Simulation summary

TiCo2Ni (I-4m2)
functional: SevenNet-0 (machine-learned potential)
formation energy per atom: -0.34 eV per atom

LiAg2PSe4 (I-4), in the LiAg2SbSe4 lattice
functional: HSE06 hybrid DFT
calculated Eg (direct): 2.044 eV

Os4O5 (Cmcm)
functional: HSE12s
DOS near EF (about ±0.4 eV): 0.422 states/eV per atom

β-tin monoselenide, +3% biaxial strain parallel to (001)
functional: AK13
mh* (harmonic average over directions): 0.152 mₑ
observed: unstrained SnSe (orthorhombic, Pnma): hole mass = 0.15 m_e (density-of-states)

RhNi5Cu4 (P4/mmm)
functional: PET-OMat-S (machine-learned potential)
bulk elastic modulus: 182 GPa

BaLaNaS3 (Cmcm)
functional: B3LYP
calculated Eg (direct): 3.678 eV

Mn2FeSn3 (Cmmm)
functional: DFT-LDA
atomic volume: 17.0 Å3/atom

GaAl2As3 (P3m1), +3.6% biaxial strain parallel to (0001)
functional: DFT (PBEsol)
calculated bandgap: 0.48 eV

WHfS4 (Cmm2)
functional: r2SCAN+D3(BJ)
formation energy per atom: -1.18 eV per atom

C6H8B2O4 (P-1), +1.2% biaxial strain parallel to (010)
functional: mTASK
average electron effective mass: 2.00 mₑ

TiVMn4 (P-3m1), in the TiNbMn4 lattice
functional: HSE06 hybrid DFT
calculated bandgap: 0.00 eV

Ba2MgBi2 (Cmc2_1)
functional: PET-OMat-S (machine-learned potential)
bulk elastic modulus: 25 GPa

Co4Al3Ni3 (P3m1)
functional: HSE06 hybrid DFT
DOS near EF (about ±0.2 eV): 0.319 states/eV per atom
spin polarization P close to the Fermi level: -30.71 %
highest spin moment of any atom: 2.211 Bohr magnetons

Ga3AlTeSe3 (P3m1), biaxially strained by +1.5% in the (0001) plane, cell otherwise fixed
functional: r2SCAN+D3(BJ)
ΔE vs. the undeformed cell: 4.025 meV/atom
average in-plane stress (tensile positive): 1.690 GPa

In4Ga3P5Bi2 (R3m)
functional: AM05
DOS near EF (about ±0.4 eV): 0.378 states/eV per atom

CsRbCa2Bi2 (P4mm)
functional: mBEEF
calculated Eg (direct): 1.685 eV

Cu2GaMnSe4 (Fmm2)
functional: SOGGA11
magnetization M: 0.50 Bohr magnetons per atom

AgCuZn4 (C2/m)
functional: r2SCAN meta-GGA
atomic volume: 14.0 Å3/atom

MnFe3PtNi (Pmm2)
functional: DFT (PBEsol)
remark: doubtful
volumetric mass density: 11.30 g/cm^3
mean nearest-neighbour (NN) spacing: 2.449 Å
lattice parameter a: 2.559 Å
cell length b: 3.591 Å
c: 7.612 Å
average distance from the Ni site to its 12 nearest neighbors: 2.524 Å

C4H6N6O3 (C2/c)
functional: mBEEF
remark: doubtful
mh* (harmonic average over directions): 5.463 mₑ

Fe6N (P-31m)
functional: SevenNet-l3i5 (machine-learned potential)
remark: without LO-TO splitting
ω_max(Γ): 522 1/cm

HgMnSeTe (P3m1), in the HgZnSeTe lattice
functional: DFT-LDA
calculated bandgap: 0.00 eV

Ru8Si (I4/mmm), +2.4% [110] uniaxial strain
functional: DFT (PBEsol)
atomic volume: 13.4 Å3/atom

TiIr (P4/mmm), under +1.8% shear between [001] and [100]
functional: r2SCAN meta-GGA
mean nearest-neighbour (NN) spacing: 2.686 Å
minimum distance from Ir to its nearest neighbors: 2.686 Å
largest Ir–ligand distance in the first coordination shell: 2.920 Å